DFT results

Within r2SCAN, La₂AlN₃ in C2/c is found to have a density of 6.26 g/cm^3, a decomposition energy ΔE_d (compound minus competing phases) of -19 meV per atom and an E_coh per atom of 5.89 eV/atom. Hg₂(S₂)(SO₄) in C2 was studied in r²SCAN+rVV10, where its density equals 6.14 g/cm^3, its decomposition energy ΔE_d (compound minus competing phases) equals 4 meV per atom and its E_coh per atom equals 3.30 eV/atom.